DFT results

- amorphous InGaZnO4, Zn atom (bonded to 3 O; to 4 O without the defect; 3.75 Å from the defect) at interstitial H (charge -1; as H on metal; nearest metals In at 1.8 Å, In at 2.2 Å, Zn at 2.4 Å, Ga at 3.1 Å and Ga at 3.3 Å): LAK on r2SCAN geometries (remark: such values missed their lab check; a learned potential made the glass; usually not the lowest form at this charge; includes a lasting rearrangement of the glass) ⁶⁷Zn quadrupolar coupling constant C_Q 56.8 MHz
- Mg/Sn co-doped rocksalt AlN with 25% Mg and 25% Sn on the cation sites, fully relaxed, single Al24Mg12Sn12N48 SQS: LDA (remark: the same calculation in r2SCAN+rVV10 missed its lab check) total energy difference with respect to the wurtzite phase 172.6 meV per formula unit
- hydroxylated m-HfO2(-111) with terminal and bridging OH coverages of 2.3 and 2.3 nm⁻², Nb atom (bonded to 5 Cl, and to O of the surface) of intact adsorbed NbCl5, coverage 0.76 × 10¹⁴ cm⁻²: HSE06 ΔSCF on r2SCAN+rVV10 geometries (remark: its lab check passed, but had no case like this; its calibration, in a metal, may not carry over; a bond of the surface opens; less sure, as electrons probably drifted into a level that the hole pulls down; less sure for a transition metal in a compound) Nb 3d5/2 binding energy (referenced to the vacuum level of the adsorbate-free surface, calibrated to one measured line) 212.90 eV
- surface reaction Al(CH3)3Cl* + Cu* → Al(CH3)2Cl* + Cu(CH3)* on η2-CuAl(001) (setting b < c < a) with a mixed Al/Cu surface termination: RPBE//rev-vdW-DF2 transition-state energy relative to the separately adsorbed reactants 0.58 eV
- bimolecular gas-phase exchange SiH(CH3)3 + SiCl(CH3)3 → SiHCl(CH3)2 + Si(CH3)4: ωB97M-V//ωB97X-D3(BJ) (remark: not checked against measurements) 298 K enthalpy of the transition structure for elementary step 1 of 2 on the singlet PES relative to infinitely separated reactants 222.0 kJ mol⁻¹
- the reaction CH3NC* → CH2NC* + H* on Si/Ti-terminated C54-TiSi2(131) (axes a < b < c): r2SCAN+rVV10//rev-vdW-DF2 (remark: not checked against measurements) reaction energy for separately adsorbed reactants and products 0.54 eV
- α-cristobalite SiO2(101) surface with a single-silanol density of 4.9 nm⁻², reaction O-GaEt2* + O3 → O-GaEt(OOOEt)* (oxidant's insertion; following O-H* + GaEt3 → O-GaEt2* + C2H6; the grafted Ga is bonded to one O and one OH of the surface), slab model with a 1.63 nm² lateral cell: r2SCAN+rVV10 zero-point correction to ΔE_rxn, from the separated reactants to the product 0.14 eV
- C substituting for O, with H added, near the a-SiO2/a-InGaZnO4 interface, 6.7 Å deep in a-InGaZnO4, measured from interface 2: HSE06 (remark: one site in one model; the passivant doesn't stay bonded at the defect; its depth differs with its charge) net spin magnetic moment in charge state +7 0.00 μ_B